DFT results

| Formula | System | Theory | Remark | Result |
|---|---|---|---|---|
| Ti in place of one Si atom in the top plane of the Si-terminated ZrSi2(021) surface | axes c < a < b | BEEF-vdW on rescaled rev-vdW-DF2 geometries | the same calculation in rev-vdW-DF2 missed its lab check on pure metals; magnetic, but relaxed without spin | substitution energy (Ti taken from solid Ti, Si returned to solid Si) 1.50 eV; segregation energy (from the like site 5.6 Å deep, negative if this site is favored) 0.42 eV |
| RuSi(110) (CsCl prototype, Ru/Si termination) with Nb on one Si site 4.2 Å deep | - | BEEF-vdW on rescaled rev-vdW-DF2 geometries | the same calculation in rev-vdW-DF2 missed its lab check on pure metals | substitution energy (Nb taken from solid Nb, Si returned to solid Si) 0.61 eV |
| Sb in place of one Ru atom 0.3 Å below the Ru(10-11) surface | - | r²SCAN+rVV10 on rescaled rev-vdW-DF2 geometries | the same calculation in rev-vdW-DF2 missed its lab check on pure metals | substitution energy (Sb taken from gaseous SbH3 minus 3/2 H2, Ru returned to solid Ru) -3.12 eV; segregation energy (from the like site 4.4 Å deep, negative if this site is favored) -2.58 eV |
| Zr substituting for one Nb atom at a depth of 0.7 Å in Si-terminated NbSi2(10-12) | - | BEEF-vdW on rescaled rev-vdW-DF2 geometries | the same calculation in rev-vdW-DF2 missed its lab check on pure metals | substitution energy (Zr taken from solid Zr, Nb returned to solid Nb) -0.11 eV; segregation energy (from the like site 4.1 Å deep, negative if this site is favored) -0.35 eV |
| single Zr dopant replacing a host atom 5.2 Å under the Mo(111) surface | - | rev-vdW-DF2 | this method missed its lab check on pure metals | substitution energy (Zr taken from solid Zr, Mo returned to solid Mo) 0.06 eV |
| F substituting for one Al atom at a depth of 5.7 Å in Al-terminated NiAl(100) | relaxed F position: off-site | rev-vdW-DF2 | this method missed its lab check on pure metals; the clean slab may be magnetic | substitution energy (F taken from gaseous HF minus ½ H2, Al returned to solid Al) 3.54 eV |
| Nb in place of one Al atom in the top plane of the Al/Co-terminated CoAl(110) surface | - | r²SCAN+rVV10 on rescaled rev-vdW-DF2 geometries | the same calculation in rev-vdW-DF2 missed its lab check on pure metals; the slab may have a lower magnetic state | substitution energy (Nb taken from solid Nb, Al returned to solid Al) 0.68 eV; segregation energy (from the like site 4.1 Å deep, negative if this site is favored) -0.49 eV |
| Rh in place of one Al atom in the top plane of the Al-terminated RuAl(100) surface | - | r²SCAN+rVV10 on rescaled rev-vdW-DF2 geometries | the same calculation in rev-vdW-DF2 missed its lab check on pure metals | substitution energy (Rh taken from solid Rh, Al returned to solid Al) 2.18 eV; segregation energy (from the like site 5.8 Å deep, negative if this site is favored) -0.20 eV |
| H_Ir in the first atomic plane of stepped Ir(211) | vacancy formation included, H at the side of the vacancy | rev-vdW-DF2 | this method missed its lab check on pure metals | substitution energy (H taken from gaseous ½ H2, Ir returned to solid Ir) -0.25 eV; segregation energy (from the like site 4.6 Å deep, negative if this site is favored) -2.29 eV |
| substitutional H at the Mo site 1.7 Å below the Si-terminated (10-11) surface of hexagonal MoSi2 | vacancy formation included, H at the side of the vacancy | rev-vdW-DF2 | this method missed its lab check on pure metals; metastable, as the impurity lies lower away from the site | substitution energy (H taken from gaseous ½ H2, Mo returned to solid Mo) 2.36 eV; segregation energy (from the like site 4.6 Å deep, negative if this site is favored) -1.08 eV |
| substitutional Si on the Zr site in amorphous Ru50Zr50 | sample mean, one value per site | RPBE on r²SCAN geometries | not checked against measurements; a learned potential made the glass; only 1 site gave a value | substitution energy (against bulk Si and bulk Zr) 0.43 eV |
| one rhodium atom incorporated substitutionally on the titanium sublattice 4.5 Å beneath the C49-TiSi2(021) surface terminated by silicon | a < c < b setting | r²SCAN+rVV10 on rescaled rev-vdW-DF2 geometries | the same calculation in rev-vdW-DF2 missed its lab check on pure metals; the real surface would probably be partly covered by its own adatoms | substitution energy (Rh taken from solid Rh, Ti returned to solid Ti) 1.87 eV |